First-principles data

[DFT-r2SCAN] underdense amorphous InGaZnO4 of density 5.24 g/cm³, 10 non-hydroxyl O atoms (those within 4 Å of the defect) at interstitial H (charge -1; as a hydroxyl; nearest metals Zn at 2.4 Å, In at 2.7 Å, Zn at 2.8 Å, In at 2.9 Å and In at 2.9 Å) (remark: not checked against measurements; a learned potential made the glass; it may ionize in a larger cell; metals trap two of the electrons, and in HSE06 such forms are almost never as stable as charge +1; without the cell's charged background, about 0.2 eV higher per unit of positive charge): average O 1s XPS binding-energy shift (initial-state approximation, referenced to the same atoms without the defect) = -0.10 eV